compound  theory  result
adsorbed HF on Al/Ru-terminated RuAl(110)  rev-vdW-DF2  ΔZPE_ads 0.02 eV; net charge of the adsorbed species by Bader analysis -0.10 e; adsorption-induced work function change at a coverage of one adsorbate per 1.01 nm² 0.31 eV; highest-frequency harmonic mode of the adsorbate 3270 1/cm
N(CH3)3 on the θ-CuAl2(101) surface terminated by Al and Cu  rev-vdW-DF2  ΔZPE_ads 0.06 eV; net charge of the adsorbed species by Bader analysis -0.09 e; adsorption-induced work function change at a coverage of one adsorbate per 1.41 nm² -0.92 eV; highest-frequency harmonic mode of the adsorbate 3035 1/cm
CH3NH2 on aluminum-terminated D0₂₃-structured ZrAl3(110)  rev-vdW-DF2  ΔZPE_ads 0.08 eV; net charge of the adsorbed species by Bader analysis -0.08 e; adsorption-induced work function change at a coverage of one adsorbate per 1.47 nm² -0.74 eV; highest-frequency harmonic mode of the adsorbate 3377 1/cm
SiF3I adsorbed on Co/Si-terminated CoSi2(110)  rev-vdW-DF2  ΔZPE_ads 0.01 eV; net charge of the adsorbed species by Bader analysis 0.04 e; adsorption-induced work function change at a coverage of one adsorbate per 1.21 nm² -0.28 eV; highest-frequency harmonic mode of the adsorbate 951 1/cm